Calculated properties

compound & space group & case & method & binding energy of a single interstitial O atom [eV] & relaxation volume Ω_rel of an interstitial oxygen atom [Å^3] & O-induced change in net cell magnetic moment (one atom added) [Bohr magnetons] \\
\hline
hexagonal Ti4MgC2S & No. 187 & O interstitial defect & r2SCAN & 4.92 & 5.3 & 0.00 \\